Relaxed structures from a DFT study of interstitial H at the As core of the 30° Shockley partial in AlAs (F-43m)

They can include metastable forms and reference structures, such as a clean host or a free molecule. Learned potentials proposed many of the starting structures, and made any amorphous part.

The defect in the dipole's cell (Al288As288H, charge -1), relaxed in r2SCAN:
577
Lattice="21.4726 -19.6914 0.9582 20.3661 19.6914 -0.876 0 0 16.0645" pbc="T T T"
As 12.514 9.421 -0.38
Al 14.855 10.233 -0.256
Al 28.778 10.275 -0.309
As 17.219 6.138 -0.208
As 24.194 6.14 -0.176
Al 19.547 6.954 -0.173
Al 26.505 6.964 -0.23
As 19.521 9.413 -0.186
As 26.475 9.422 -0.231
Al 21.845 10.234 -0.18
As 14.878 12.695 -0.228
Al 17.214 13.51 -0.151
Al 24.173 13.52 -0.171
Al 24.263 3.683 -0.121
As 21.853 12.694 -0.142
As 17.275 15.968 -0.06
As 24.217 15.98 -0.092
Al 15.096 0.392 0.047
Al 19.61 16.803 -0.036
As 12.787 -0.422 0.116
Al 26.908 -2.859 0.22
Al 12.935 -2.882 0.272
As 31.692 -3.598 0.368
Al 10.693 -6.112 0.476
Al 31.671 -6.082 0.471
As 10.631 -3.649 0.485
As 8.399 -6.972 0.602
H 10.986 2.874 0.634
Al 6.175 -2.882 0.722
Al 34.046 -2.82 0.828
As 6.361 -0.416 0.855
Al 4.06 0.413 0.948
As 41.255 -0.426 1.077
Al 38.965 0.41 1.137
As 34.206 -0.377 1.23
As 4.244 2.878 1.202
Al 6.584 3.703 1.279
As 6.639 6.161 1.36
Al 34.543 3.749 1.478
As 34.586 6.197 1.512
As 32.235 3.022 1.634
Al 8.971 6.945 1.556
Al 11.347 10.267 1.608
As 13.709 6.138 1.708
Al 29.956 7.021 1.657
As 29.938 9.466 1.676
Al 13.897 3.687 1.83
Al 27.726 3.689 1.826
As 20.713 6.136 1.841
As 27.665 6.15 1.77
Al 16.048 6.959 1.787
Al 23.031 6.955 1.832
As 16.027 9.418 1.765
As 23 9.412 1.824
Al 18.358 10.233 1.82
Al 25.316 10.233 1.787
As 25.31 12.687 1.826
As 30.078 -0.43 1.916
As 18.464 2.86 1.889
As 25.424 2.862 1.891
Al 20.782 3.678 1.9
As 18.372 12.693 1.857
Al 20.699 13.516 1.875
Al 23.079 16.812 1.937
As 23.261 -0.42 2.033
Al 18.604 0.403 2.027
Al 25.564 0.406 2.001
As 11.636 2.682 2.034
As 20.752 15.975 1.961
As 16.304 -0.423 2.052
As 18.753 -16.818 2.211
Al 21.069 -15.988 2.173
As 21.14 -13.527 2.247
Al 21.138 -6.149 2.247
As 21.083 -3.692 2.176
Al 16.418 -2.881 2.194
Al 23.398 -2.875 2.179
Al 11.653 0.195 2.222
Al 16.526 -12.69 2.307
Al 23.462 -12.704 2.254
As 16.533 -10.236 2.329
As 23.489 -10.244 2.28
Al 18.844 -9.421 2.284
Al 25.815 -9.43 2.321
As 18.825 -6.965 2.264
As 25.811 -6.969 2.292
Al 14.173 -6.157 2.335
As 14.119 -3.704 2.274
As 28.097 -3.688 2.268
Al 30.42 -2.83 2.304
Al 32.208 0.671 2.302
Al 11.888 -9.419 2.442
Al 28.138 -6.145 2.362
As 30.494 -10.271 2.46
As 11.864 -6.968 2.453
As 32.84 -6.946 2.511
Al 7.254 -6.176 2.636
Al 9.557 -2.869 2.612
Al 35.185 -6.158 2.728
As 7.266 -3.734 2.716
As 35.239 -3.699 2.817
Al 37.594 -2.888 2.913
As 2.874 -0.412 2.945
Al 7.498 0.391 2.922
Al 0.573 0.414 3.015
As 37.809 -0.434 3.121
Al 35.51 0.37 3.22
As 9.644 -0.55 3.276
As 7.763 2.852 3.278
As 35.661 2.852 3.445
Al 33.429 7.007 3.533
As 10.172 6.087 3.58
As 12.513 9.414 3.638
Al 10.1 3.61 3.696
Al 31.142 3.83 3.674
As 31.101 6.262 3.661
Al 12.51 6.937 3.697
Al 28.78 10.247 3.706
As 28.888 2.862 3.823
As 17.221 6.137 3.811
As 24.194 6.137 3.838
Al 19.547 6.954 3.844
Al 26.505 6.961 3.783
As 19.52 9.412 3.83
As 26.472 9.415 3.784
Al 14.85 10.234 3.763
Al 21.843 10.232 3.837
As 14.87 12.699 3.79
Al 24.166 13.515 3.848
As 15.009 2.837 3.876
As 21.952 2.858 3.917
Al 17.318 3.68 3.898
Al 24.259 3.68 3.892
As 21.847 12.69 3.875
Al 17.207 13.512 3.867
As 24.202 15.974 3.931
As 19.792 -0.419 4.038
As 26.691 -0.42 4.041
Al 22.092 0.402 4.026
Al 28.993 0.384 3.96
As 17.262 15.972 3.963
Al 19.597 16.806 3.98
Al 15.196 0.373 4.087
As 22.22 -16.813 4.17
Al 17.596 -15.997 4.232
Al 24.552 -15.989 4.178
As 17.604 -3.697 4.199
As 24.577 -3.697 4.208
Al 19.909 -2.875 4.171
Al 26.898 -2.867 4.243
As 12.938 -0.494 4.213
As 17.667 -13.532 4.299
As 24.623 -13.524 4.261
Al 19.981 -12.707 4.262
Al 26.952 -12.706 4.331
As 20.001 -10.246 4.288
As 26.992 -10.24 4.343
Al 15.371 -9.426 4.345
Al 22.32 -9.426 4.285
As 15.35 -6.975 4.329
As 22.308 -6.967 4.263
Al 17.657 -6.153 4.27
Al 24.63 -6.154 4.287
Al 12.992 -2.942 4.327
As 13.062 -10.241 4.424
Al 29.327 -9.421 4.448
As 29.343 -6.946 4.394
As 31.704 -3.59 4.379
Al 10.732 -6.223 4.516
Al 31.674 -6.078 4.485
As 8.406 -7.002 4.621
As 10.712 -3.794 4.555
Al 6.152 -2.878 4.748
Al 34.081 -2.851 4.83
As 6.277 -0.411 4.907
Al 32.276 0.67 4.89
Al 4.001 0.42 4.991
As 41.225 -0.42 5.086
Al 38.925 0.41 5.162
As 4.236 2.881 5.226
As 34.411 -0.445 5.262
Al 6.588 3.685 5.29
As 6.65 6.15 5.385
Al 34.563 3.754 5.473
As 34.591 6.2 5.521
Al 8.993 6.939 5.561
Al 11.344 10.267 5.621
As 11.399 2.752 5.697
As 32.276 3 5.654
As 13.694 6.107 5.723
Al 29.95 7.016 5.69
As 29.939 9.455 5.702
Al 13.738 3.635 5.816
Al 27.716 3.688 5.816
As 27.659 6.146 5.784
Al 16.031 6.939 5.803
Al 23.033 6.952 5.847
As 16.018 9.403 5.779
As 22.997 9.407 5.841
Al 18.35 10.223 5.835
Al 25.313 10.221 5.804
As 25.301 12.673 5.842
As 18.492 2.859 5.918
As 25.415 2.86 5.905
Al 20.8 3.681 5.923
As 20.716 6.136 5.857
As 18.365 12.683 5.871
Al 20.69 13.508 5.89
As 30.273 -0.363 5.96
Al 25.532 0.404 6.029
As 20.736 15.968 5.974
Al 23.057 16.808 5.954
As 16.391 -0.435 6.081
As 23.238 -0.424 6.056
Al 11.6 0.297 6.143
Al 18.666 0.404 6.05
As 18.74 -16.818 6.227
Al 21.06 -15.988 6.187
As 21.079 -3.693 6.193
Al 16.461 -2.893 6.216
Al 23.393 -2.877 6.196
As 21.135 -13.525 6.263
Al 16.53 -12.688 6.32
Al 23.458 -12.702 6.27
As 16.532 -10.235 6.346
As 23.489 -10.24 6.296
Al 18.843 -9.421 6.3
Al 25.817 -9.424 6.342
As 18.823 -6.965 6.281
As 25.818 -6.96 6.31
Al 21.136 -6.149 6.263
As 14.179 -3.75 6.308
As 28.121 -3.666 6.281
Al 30.449 -2.793 6.316
Al 14.202 -6.197 6.36
Al 28.148 -6.13 6.377
As 30.493 -10.274 6.477
Al 11.907 -9.488 6.462
As 11.912 -7.06 6.473
As 32.836 -6.946 6.527
Al 7.246 -6.207 6.647
Al 9.564 -3.035 6.614
As 7.239 -3.764 6.73
Al 35.179 -6.158 6.753
As 35.223 -3.697 6.857
Al 37.575 -2.879 6.937
As 2.817 -0.417 6.967
Al 0.538 0.419 7.025
Al 7.346 0.403 6.987
As 9.531 -0.633 7.235
As 37.756 -0.42 7.166
Al 35.459 0.436 7.301
As 7.772 2.839 7.301
As 35.655 2.895 7.473
Al 10.162 3.576 7.626
As 10.171 6.069 7.593
Al 33.433 6.98 7.557
As 12.51 9.412 7.65
Al 31.119 3.758 7.668
As 31.112 6.206 7.671
Al 12.501 6.934 7.701
Al 28.776 10.243 7.724
As 14.972 2.845 7.845
As 28.852 2.883 7.831
As 17.219 6.137 7.824
Al 26.504 6.952 7.802
As 19.516 9.409 7.846
As 26.471 9.406 7.801
Al 14.848 10.226 7.776
As 14.873 12.689 7.803
Al 29.025 0.434 7.913
As 21.962 2.858 7.942
Al 17.29 3.679 7.894
Al 24.268 3.68 7.914
As 24.192 6.136 7.857
Al 19.545 6.952 7.858
Al 21.839 10.228 7.853
As 21.839 12.685 7.891
Al 17.206 13.506 7.88
Al 24.158 13.506 7.863
As 24.181 15.963 7.942
As 26.724 -0.411 8.031
As 17.261 15.965 7.97
Al 19.591 16.801 7.995
As 12.968 -0.47 8.089
As 19.803 -0.42 8.081
Al 15.22 0.392 8.055
Al 22.097 0.402 8.061
As 22.21 -16.81 8.185
Al 24.543 -15.981 8.194
As 17.618 -3.702 8.233
As 24.582 -3.689 8.224
Al 19.919 -2.876 8.197
Al 17.598 -15.986 8.253
As 17.665 -13.524 8.319
As 24.62 -13.52 8.277
Al 19.978 -12.702 8.278
Al 26.957 -12.717 8.347
As 20 -10.241 8.306
Al 22.319 -9.422 8.3
As 22.308 -6.963 8.279
Al 17.664 -6.158 8.296
Al 24.631 -6.147 8.302
Al 13.014 -2.93 8.304
Al 26.905 -2.859 8.251
As 26.992 -10.248 8.36
Al 15.373 -9.441 8.372
As 15.361 -6.99 8.365
As 29.339 -6.948 8.41
As 31.691 -3.596 8.4
As 13.067 -10.269 8.461
Al 29.324 -9.424 8.46
Al 10.755 -6.313 8.5
Al 31.669 -6.08 8.502
As 10.78 -3.906 8.509
As 8.407 -7.01 8.634
Al 6.123 -2.889 8.761
Al 34.046 -2.819 8.859
As 6.17 -0.423 8.955
Al 3.921 0.43 9.011
As 41.225 -0.426 9.1
Al 38.943 0.412 9.163
As 4.225 2.883 9.241
As 34.211 -0.375 9.261
Al 6.596 3.655 9.31
As 6.65 6.129 9.404
Al 34.543 3.748 9.516
As 34.584 6.196 9.558
Al 8.992 6.93 9.563
Al 11.342 10.266 9.632
As 11.447 2.795 9.673
As 32.234 3.022 9.669
As 13.707 6.132 9.731
Al 29.956 7.009 9.692
As 29.942 9.45 9.712
As 9.598 -0.637 9.815
Al 13.764 3.668 9.812
As 27.664 6.143 9.804
Al 16.039 6.952 9.817
As 16.022 9.412 9.795
Al 25.315 10.227 9.817
As 30.079 -0.428 9.95
As 18.469 2.862 9.922
As 25.425 2.86 9.928
Al 20.784 3.68 9.933
Al 27.727 3.684 9.862
As 20.714 6.136 9.872
Al 23.031 6.953 9.864
As 22.998 9.409 9.856
Al 18.352 10.228 9.852
As 18.363 12.687 9.889
As 25.308 12.68 9.853
Al 20.687 13.508 9.907
Al 25.565 0.404 10.039
As 20.727 15.966 9.992
Al 23.046 16.802 9.969
As 16.346 -0.422 10.097
As 23.262 -0.42 10.079
Al 11.799 0.362 10.054
Al 18.632 0.407 10.07
As 18.74 -16.817 10.241
Al 21.053 -15.982 10.201
As 21.086 -3.692 10.219
Al 16.451 -2.88 10.232
Al 23.4 -2.875 10.216
As 21.133 -13.522 10.278
Al 16.525 -12.692 10.345
Al 23.454 -12.699 10.284
As 23.485 -10.239 10.311
Al 18.843 -9.422 10.321
As 18.826 -6.965 10.308
As 25.809 -6.966 10.325
Al 21.14 -6.149 10.284
As 14.164 -3.722 10.319
As 28.096 -3.685 10.299
Al 30.42 -2.829 10.336
Al 32.211 0.67 10.336
As 16.532 -10.239 10.375
Al 25.812 -9.427 10.354
Al 14.193 -6.177 10.374
Al 28.136 -6.141 10.391
As 30.492 -10.279 10.488
Al 11.908 -9.48 10.489
As 11.908 -7.049 10.507
As 32.838 -6.946 10.541
Al 9.594 -3.029 10.46
Al 7.253 -6.19 10.658
As 7.264 -3.744 10.727
Al 35.183 -6.159 10.759
As 35.236 -3.699 10.849
Al 37.591 -2.888 10.948
Al 7.536 0.332 10.91
As 2.771 -0.424 10.988
Al 0.502 0.421 11.054
As 37.808 -0.434 11.159
Al 35.51 0.37 11.257
As 7.815 2.79 11.306
As 35.659 2.851 11.483
Al 10.177 3.585 11.588
As 10.176 6.078 11.601
Al 33.43 7.01 11.585
Al 31.144 3.831 11.71
As 31.103 6.263 11.7
Al 12.507 6.946 11.707
As 12.513 9.421 11.664
Al 28.782 10.252 11.735
As 17.221 6.139 11.838
Al 26.505 6.963 11.816
As 26.474 9.417 11.815
Al 14.85 10.236 11.791
As 14.87 12.701 11.822
As 14.961 2.858 11.859
As 28.89 2.863 11.859
Al 17.285 3.68 11.909
Al 24.258 3.68 11.926
As 24.194 6.138 11.871
Al 19.547 6.953 11.874
As 19.52 9.411 11.861
Al 21.842 10.23 11.868
As 21.846 12.687 11.904
Al 17.206 13.512 11.901
Al 24.164 13.511 11.874
As 24.197 15.968 11.946
Al 28.996 0.385 11.996
As 21.95 2.858 11.952
As 17.259 15.971 11.998
Al 19.594 16.805 12.019
As 12.877 -0.433 12.135
As 19.782 -0.416 12.096
As 26.694 -0.419 12.079
Al 15.156 0.4 12.073
Al 22.085 0.403 12.071
As 22.196 -16.809 12.199
Al 24.525 -15.977 12.199
As 24.579 -3.695 12.245
Al 19.908 -2.872 12.214
Al 17.593 -15.997 12.268
As 17.666 -13.533 12.337
As 24.615 -13.516 12.29
Al 19.979 -12.707 12.297
Al 26.951 -12.712 12.35
As 20.001 -10.246 12.325
Al 22.319 -9.425 12.319
As 22.309 -6.967 12.299
Al 24.631 -6.151 12.32
Al 17.656 -6.147 12.315
As 17.603 -3.691 12.253
Al 12.979 -2.896 12.306
Al 26.899 -2.866 12.277
As 26.99 -10.243 12.371
Al 15.37 -9.421 12.391
As 15.349 -6.967 12.385
As 29.342 -6.941 12.422
As 31.704 -3.589 12.412
As 13.062 -10.237 12.497
Al 29.321 -9.415 12.464
Al 10.733 -6.211 12.501
Al 31.674 -6.077 12.515
As 10.715 -3.777 12.49
As 8.41 -6.995 12.645
Al 6.143 -2.876 12.765
Al 34.082 -2.852 12.864
As 6.224 -0.413 12.876
Al 32.28 0.67 12.925
Al 3.96 0.418 12.975
As 41.214 -0.422 13.146
Al 38.917 0.408 13.209
As 4.21 2.877 13.234
As 34.414 -0.446 13.299
Al 6.563 3.652 13.265
As 6.647 6.129 13.399
Al 34.565 3.754 13.513
Al 8.975 6.97 13.544
As 34.594 6.201 13.566
Al 11.348 10.269 13.648
As 11.448 2.794 13.661
As 32.278 3 13.689
As 13.712 6.145 13.74
Al 29.952 7.032 13.724
As 29.937 9.475 13.737
As 9.451 -0.561 13.768
Al 13.763 3.69 13.829
Al 27.717 3.694 13.85
As 27.662 6.155 13.818
Al 16.049 6.958 13.831
As 16.026 9.417 13.81
Al 25.316 10.232 13.834
As 18.466 2.861 13.935
As 25.416 2.864 13.938
As 20.714 6.135 13.889
Al 23.032 6.954 13.88
As 23 9.411 13.872
Al 18.358 10.232 13.867
As 18.373 12.69 13.903
As 25.308 12.685 13.868
Al 20.699 13.514 13.922
As 30.276 -0.363 13.994
Al 20.783 3.678 13.95
As 20.753 15.973 14.005
Al 23.079 16.809 13.982
As 16.293 -0.413 14.118
As 23.237 -0.423 14.094
Al 11.62 0.331 14.108
Al 18.599 0.404 14.086
Al 25.532 0.406 14.064
Al 21.055 -15.987 14.223
As 21.079 -3.692 14.233
Al 16.421 -2.871 14.249
Al 23.393 -2.876 14.233
As 18.738 -16.819 14.262
As 21.135 -13.526 14.297
Al 23.456 -12.701 14.302
As 23.49 -10.239 14.329
Al 18.845 -9.42 14.336
As 18.824 -6.964 14.32
As 25.82 -6.959 14.341
Al 21.137 -6.148 14.3
As 14.122 -3.692 14.334
As 28.124 -3.666 14.314
Al 30.451 -2.793 14.35
Al 16.532 -12.686 14.358
As 16.534 -10.233 14.386
Al 25.817 -9.421 14.368
Al 14.173 -6.148 14.391
Al 28.149 -6.13 14.409
As 30.488 -10.254 14.497
Al 11.889 -9.415 14.51
As 11.866 -6.963 14.529
Al 9.542 -2.864 14.478
As 32.837 -6.944 14.559
Al 7.251 -6.178 14.67
As 7.261 -3.737 14.736
Al 35.181 -6.157 14.786
As 35.225 -3.697 14.891
Al 7.526 0.339 14.878
Al 37.578 -2.88 14.974
As 2.862 -0.416 15.004
Al 0.57 0.415 15.068
As 37.759 -0.422 15.213
Al 9.923 3.78 15.224
Al 35.461 0.433 15.34
As 7.701 2.815 15.31
As 35.66 2.891 15.508
As 10.165 6.16 15.614
Al 33.427 7.005 15.589
Al 31.12 3.766 15.699
As 31.111 6.215 15.702
Al 12.537 6.947 15.724
Al 29.028 0.437 15.944
As 14.96 2.852 15.867
As 28.854 2.887 15.862
Al 17.288 3.679 15.923
As 21.953 2.859 15.969
As 19.774 -0.418 16.102
As 26.728 -0.41 16.062
Al 22.077 0.403 16.087
As 22.219 -16.812 16.216
Al 24.55 -15.985 16.221
Al 19.9 -2.874 16.226
Al 17.603 -15.989 16.289
As 24.622 -13.523 16.306
Al 19.983 -12.704 16.314
As 20.005 -10.244 16.339
Al 22.323 -9.424 16.334
As 22.312 -6.965 16.312
Al 17.651 -6.149 16.324
Al 24.634 -6.148 16.334
As 17.593 -3.693 16.258
As 24.586 -3.69 16.256
As 17.67 -13.526 16.352
Al 26.954 -12.712 16.357
As 26.992 -10.246 16.385
Al 15.366 -9.421 16.4
As 15.342 -6.967 16.388
As 29.341 -6.948 16.443
As 13.055 -10.235 16.492
Al 29.323 -9.423 16.492
